| Compound | Symmetry | System | Functional | Remark | Result |
|---|---|---|---|---|---|
| LuRhGe (lutetium rhodium germanide) | #62 | r2SCAN structure, axes b < a < c | LAK | - | areal ballistic conductance for transport normal to the (111) plane 0.333 ×10¹⁵ S/m² |
| otherwise adsorbate-free Si(001)-(2×1) capped by one monolayer of Ge | - | reaction BH2* → BH* + H* (decomposition of an adsorbed fragment; the group's H moves to a surface Ge atom that is three or more bonds from its site, and its B atom bonds to a surface Ge atom that is bonded to its site) at the two atoms of one dimer (Ge-BH2 and Ge-H), 2.36 nm² cell | RPBE//r2SCAN+rVV10 | not checked against measurements; the surface rearranged as it relaxed | net energy change on reaction, ΔE 0.65 eV; E_rxn to the product, at the best site located -0.09 eV |
| amorphous SiO2 surface model (OH coverage = 4.1 nm⁻²) | - | band of the skeletal bend at N bonded to two C and Hf (mixed with the skeletal bend at Hf bonded to two N and two O; 2 modes per cell) at the reacting site after the step O-H* + O-Hf(NEtMe)3* → (O)2Hf(NEtMe)2* + HNEtMe (earlier: Hf(NEtMe)4 binds at O-H and loses NEtMe as HNEtMe), 1.5 nm² cell | r2SCAN+rVV10 | such values missed their lab check in r2SCAN+rVV10; one small patch, and a learned potential made the glass; the product may have lower forms | harmonic vibrational frequency of the band's lowest mode 428 cm^-1; highest harmonic normal-mode frequency within the band 435 cm^-1; band position in the harmonic approximation with the electric vector perpendicular to the surface 435 cm^-1; infrared absorption wavenumber (harmonic approx., in-plane field) 430 cm^-1 |
| Ge-Si bond-breaking step in wet etching of SiGe (modeled by the GeH2(SiH3)-SiH3 cluster) by liquid water | - | 3 further explicit waters, in pure water, direct path with no adduct | ωB97M-V/SMD//B3LYP-D4 | this method missed its lab check; in ωB97M-V/SMD it lies below a neighboring minimum, so is no barrier from that side | ΔG‡ of TS2 (2 H transfers) measured from the separated reactants at 25 °C 184.6 kJ mol⁻¹ |
| HfBr4 adsorbed on diamond(100)-(2×1), with one H on each dimer atom | - | coverage 0.99 per nm², intact | ωB97M-V//r2SCAN+rVV10 | not checked against measurements | adsorption energy, negative when adsorption is favourable -0.54 eV |
| F at the coincidence interface of Rh(111) with Ta-terminated WC-type TaN(0001) | - | substituting for Rh 0.4 Å from the interface plane, towards the TaN, one solute atom per 1.00 nm², matched at 16:13 surface cells, rotated by 13.9°, TaN strained by 1.5% and 1.5% | DFT-r2SCAN | not checked against measurements; an idealized interface, with no sites tried inside the TaN; the solute relaxes over 1 Å off that site | E_seg vs. substitutional solute in bulk Rh (E_seg < 0: segregation favored) -1.53 eV |
| amorphous Al2O3 film surface with an areal OH density of 7.2/nm² | - | reaction O-H* + MoO2Cl2 → O-MoO2Cl* + HCl at a full inhibitor layer of iodoethane (bound by EtI + H* → C2H5* + HI; 4.5 per nm²), less one molecule per cell,, 1.11 nm² cell | r2SCAN+rVV10 | one patch of a glass that a learned potential made; the slab has a lower form | atoms-in-molecules (AIM) charge of the reacting O atom at the transition state -1.48 e; atoms-in-molecules (AIM) charge of the reacting H atom at the transition state 0.50 e; atoms-in-molecules (AIM) charge of the reacting Mo atom at the transition state 2.58 e; atoms-in-molecules (AIM) charge of the reacting Cl atom at the transition state -0.61 e |
| adsorbed SiH2F2 on Ni–Si-terminated NiSi(010) (lattice constants ordered b < a < c) | - | - | detailed balance with unit sticking on rev-vdW-DF2 | this method missed its lab check on binding energies | log10 k_des (s⁻¹) at 200 °C 8.4; log10 k_des (s⁻¹) at 300 °C 9.8; log10 k_des (s⁻¹) at 400 °C 10.8 |
| substitutional Cl at the Al site 2.7 Å below the Al-terminated γ-TiAl(110) surface | - | indices of the four-atom cell, Cl relaxes off the site | RPBE on rescaled rev-vdW-DF2 geometries | the same calculation in rev-vdW-DF2 missed its lab check on pure metals | formation energy of substitutional Cl on the Al site relative to HCl(g) − 1/2 H2(g) and Al(s) 2.80 eV; seg. energy (ref. like site at depth 5.5 Å, negative favors this site) -0.07 eV |
| amorphous In-Zn mixed oxide with a molar In-to-Zn ratio of 1:3 | - | Zn atom (bonded to 4 O at 1.93 to 2.04 Å), defect-free, quenched sample 1 | LAK on r2SCAN geometries | such values missed their lab check; a learned potential made the glass | ⁶⁷Zn quadrupole coupling constant (C_Q) 23.5 MHz |
| Hf(OMe)4 adsorbed on Ru(0001), with a full layer of H in fcc hollows | - | coverage 0.99 per nm², intact | r2SCAN+rVV10 | - | slab deformation energy 0.01 eV; distortion energy of the adsorbate, E_dist,ads 0.10 eV; interaction energy of the deformed adsorbate and surface -0.91 eV; dispersion component of the adsorption energy from the nonlocal correlation functional -0.66 eV |
| wurtzite-phase Al0.75Sc0.25N(0001) layer between two copper (111) contacts held at the same potential | - | 8 cation planes thick, ordered alloy with zigzag chains of the rarer cation, fcc Cu strained to fit the film, abrupt single-domain model | RPBE on r2SCAN+rVV10 geometries | the same calculation in r2SCAN+rVV10 missed its lab check; includes any change in the interface's bonding | Δφ_Bn on switching P from pointing toward the electrode to pointing away from it -0.07 eV |